First-principles data

Mg2MnI6 (C2/m)
functional: HSE06
theoretical band gap: 3.6 eV

ordered AlTa0.5Nb0.5O4 (Immm)
functional: PBEsol
theoretical band gap: 1.6 eV

ZrMo2O8 (zirconium(IV) molybdate) (C2/c), +1% uniaxial strain along [100]
functional: GW (G0W0 from r2SCAN)
theoretical band gap: 4.6 eV

Nb2GaC (niobium gallium carbide) (R3m)
functional: HISS
theoretical band gap: 0.0 eV

Cs4Cu2AuAg (Pmm2)
functional: AM05
remark: doubtful: it relaxed to a cell whose proportions differ from the given one's by over 8%
theoretical band gap: 0.0 eV

CoPdNi2N (P4/mmm)
functional: PBEsol+SOC
remark: not the ground state
theoretical band gap: 0.0 eV

alpha-AgGaO2 (R-3m)
functional: B3LYP
theoretical band gap: 2.4 eV
measured: band gap 2.38 eV (α, delafossite)

Sn2GeS5Se (P3m1), on the lattice of Sn2PtS5Se
functional: HSE06
theoretical band gap: 0.9 eV